vdW-DF2 run on Fe-Co compound Fe7Co2 in P-3m1, trigonal, (0001) facet, 14.6 Å thick layer finished: work function = 3.6 eV
LDA run on Ca4RhPd3 in P4/mmm finished: electronic density of states near the Fermi level (within about 0.4 eV) = 0.410 states/eV per atom
PBEsol run on Cu4MnTe4 (copper manganese telluride) in I-42m, tetragonal, bismuth dopant on a tellurium site (BiTe), substitution level 1/16 finished: electronic density of states near the Fermi level (within about 0.4 eV) = 0.449 states/eV per atom, spin polarisation in the vicinity of the Fermi level = 26.60 %, total magnetization of the cell = 12.68 μB, maximum atom-resolved spin moment = 3.588 μB
WC run on PBr5(010) slab in Pbcm, orthorhombic, 8.8 Å thick layer finished: computed bandgap energy = 1.9 eV
LDA run on Ca-Cu-In compound CaCuIn in P-62m, hexagonal, (10-10) facet, 12.7 Å thick layer finished: work function = 3.0 eV
LDA run on Ga2SSe2 in I41md finished: computed widest band gap in the vicinity of the Fermi level = 1.567 eV, computed HOMO-LUMO gap = 1.567 eV
r2SCAN run on KIrF6 (potassium iridium fluoride) in R-3m, rhombohedral, (11-20) facet, 15.2 Å thick layer finished: maximum atom-resolved spin moment = 1.056 μB
PBE0-1/3 run on CaCoS2O8 in C2/m, neutral Cu interstitial, 36-atom cell (remark: doubtful) finished: computed widest band gap in the vicinity of the Fermi level = 2.453 eV
SevenNet-0 (machine-learned potential) run on Nb-Pt compound NbPt7 in C2/m, monoclinic, neutral niobium on the platinum site (NbPt) (next to 3 Nb and 9 Pt), Pt-rich environment, 32 atoms per supercell finished: defect formation enthalpy ΔH_f = 1.7 eV
PBEsol run on Hf3NbN4 (hafnium niobium nitride) in R-3m, rhombohedral, (11-20) facet, 4.7 Å thick layer finished: surface energy per unit area = 2.9 J/m^2
HSE06 run on SrAg2Zn in R-3m, (11-20) surface, 4.5 Å film finished: electronic density of states near the Fermi level (within about 0.2 eV) = 0.260 states/eV per atom
HISS run on Au-Ag-Sn compound AuAg2Sn in I-4m2, tetragonal, platinum dopant on a silver site (PtAg) (site 1 of 2), substitution level 1/16 finished: electronic density of states near the Fermi level (within about 0.4 eV) = 0.186 states/eV per atom